Calculated properties

At the r2SCAN level, gallium orthoniobate (space group #12) (+3% biaxial strain in the (001) plane) shows a d_max from Nb to its first coordination shell of 2.266 Å and an εzz (z normal to the (001) plane) of -1.929 %. According to r2SCAN, Mo2Rh3Co3 (space group #38) has a magnetic moment per atom of 0.4 μ_B/atom. At the WC level, TiC (space group P63/mmc) (at 8 GPa) shows a theoretical bandgap energy of 0.0 eV. At the HSE06 level, beta-moly disilicide (space group #180) (+3% uniaxial strain along [0001], other dimensions held) shows a theoretical min. direct gap of 1.172 eV, an energy difference ΔE with respect to the unstrained lattice of 15.64 meV per atom and a uniaxial tensile stress (negative in compression) of 12.32 GPa. According to MS-B86bl, AgSnTlS3 (space group #63) (+1.6% biaxial strain in the (001) plane) has a median of the optical transition energies of 3.405 eV, an energy difference ΔE with respect to the unstrained lattice of 1.853 meV per atom and a half-trace of the in-plane stress tensor (compression negative) of 0.811 GPa. According to SevenNet-0 (machine-learned potential), NbRu8 (space group #139) has a mean atomic volume of 15 Å^3/atom. At the PBEsol level, Ba2BiTaO6 (space group C2/m) shows an electron effective mass m* of 0.47 m_0. According to LDA, CH7In3O (space group P-1) has an electron effective mass m* of 0.70 m_0.